{"formula": "intermetallic Hf₂Nb₃", "sg": "Fmmm", "xc": "PBE", "density of states within about 0.2 eV of the Fermi energy [states/eV per atom]": 1.586}